Calculated properties

## carbon dioxide in R-3c, rhombohedral, under 1 GPa pressure
r2SCAN results
calculated VBM–CBM gap: 7.31 eV